Computed values

compound & functional & result \\
\hline
germanium diffusion via O-Si⁴⁺-O around site 105 (Si-O-Si bond angles of 144° and 167°) in +4.0%-strained amorphous SiO₂ in the presence of an O vacancy & PET-MAD (a learned potential) & formation energy referenced to the atom in crystalline Si 5.02 eV; hop reaction energy (EFS − EIS) -2.54 eV \\
Si hopping along Si¹⁺-Si³⁺-O at a Si(110)/SiO2 interface, model C (entry 55: Si-Si 2.40 Å, Si-O-Si 142°) at -8.0% strain & PET-MAD (a learned potential) & formation energy referenced to the atom in crystalline Si 3.95 eV; migration energy 2.02 eV \\